Calculated properties

| Formula | System | Theory | Remark | Result |
|---|---|---|---|---|
| hydroxylated α-quartz SiO2(0001) (9.7 geminal silanols/nm²) | etch step (*O)2SiF2 + HBr(g) → (*O)SiBrF2 + *OH (HBr breaking the Si-O back bond), 1.44 nm² surface cell | RPBE//r2SCAN+rVV10 | r2SCAN+rVV10 missed its lab check on barriers | intrinsic activation barrier (referenced to the adsorbed reactants) 1.92 eV; E(TS) − E(separated reactants) 1.79 eV; reverse barrier height 0.59 eV |
| hydrogen interstitial (H_i) in a-InGaZnO4 quenched at a rate of 270 K/ps | simulation cell of 168 atoms, sample ID 3, Fermi level at the conduction band bottom, energies vs. ½H2 | DD-PBE0 | a learned potential made the glass; not checked against measurements; includes a lasting rearrangement of the glass | lowest formation energy over all sites for a hydroxyl next to two trapped electrons at charge -1 -0.34 eV |
| (001)-oriented Si with an otherwise H-saturated 2×1 surface reconstruction | reaction Ga(C2H5)2* → GaH(C2H5)* + C2H4(g) (β-hydride elimination; the group's β H atom goes to the Ga atom that bore the alkyl) at the two atoms of one dimer (Si-Ga(C2H5)2 and Si-H), 2.36 nm² supercell | HSE06-D3(BJ)//r2SCAN+rVV10 | its k-points omit Γ, so the gap may be too wide | calculated electronic gap of the thin slab model with its surface states prior to the reaction step 2.40 eV; ε_HOMO of the starting slab relative to the vacuum level -5.46 eV; energy of the slab's lowest unoccupied state relative to the vacuum level before reaction -3.06 eV; calculated energy gap of the reacted thin slab including surface states once any gaseous product has left 2.40 eV; E_HOMO − E_vac of the slab after the reaction step with any gaseous product removed -5.54 eV; lowest unoccupied orbital energy of the slab on the vacuum scale after the step, once any gaseous product has left -3.14 eV |
| the reaction H2* → 2 H* on Ru(0001) precovered with 1.9 PhEt per nm² | 1.59 nm² cell, PhEt: ethylbenzene | optB88-vdW//rev-vdW-DF2 | not checked against measurements; an adsorbed state may be short-lived | ΔEr (each adsorbed species calculated separately) -0.73 eV |
| baddeleyite-type HfO2 | (Y_Hf–Va_O) defect complex, charge 0, spin 1/2, on the O site with 3 Hf at a mean 2.08 Å, about C1 symmetry, nucleus: Hf with 6 O at 2.03 to 2.22 Å, with the most spin | HSE06 | hardly checked against measurements for such a metal; the orbital term is left out, and may be large; the isotropic part lacks core polarization | A_iso(¹⁷⁷Hf) 173 MHz; ¹⁷⁷Hf anisotropic hyperfine parameter b (A∥ = a + 2b) 14.1 MHz |
| AlN with dual cation substitution by Ca (12.5%) and Zr (12.5%) in the layered-hexagonal (h-BN-type) phase, layers held planar | zero pressure, one Al36Ca6Zr6N48 SQS | PBEsol | not checked against measurements | a-axis lattice parameter 3.437 Å; lattice constant c 4.352 Å |